DFT results

When H_i point defect near the interface of a-HfO$_{2}$ on a-Al$_{2}$O$_{3}$ (1.1 Å inside a-Al$_{2}$O$_{3}$ from interface 1, coordinated by 1 O (q = +1) or by 1 Al and 1 Hf (q = -1)) is calculated with HISS (remark: one site in one model; shallow levels aren't counted; its depth differs with its charge), the stable charge state q at E$_{F}$ = E$_{V}$ (amorphous HfO$_{2}$) is 1 e and the q at E$_{F}$ = E$_{CBM}$ of amorphous HfO$_{2}$ is -1 e.